Simulation summary

At the HSE06 level, NaPuF₅ (P-1) shows a theoretical minimum direct energy gap of 3.51 eV.

According to r²SCAN+rVV10, C13H19ClINO (P-1) has a theoretical minimum direct energy gap of 2.21 eV and a theoretical E_gap with SO coupling of 1.97 eV.

At the r²SCAN+U level, Fe₄(P₄O₁₃)(PO₄)(P₂O₇) (P-1) shows a theoretical minimum direct energy gap of 0.07 eV.

At the GW (G0W0 from r²SCAN) level, Zn₃TeSe₂ (Cc) shows a theoretical minimum direct energy gap of 2.55 eV, a Z(VBM) of 0.78, a Z(CBM) of 0.80, a theoretical E_gap with SO coupling of 2.39 eV and a theoretical E_g^dir (with SOC) of 2.39 eV.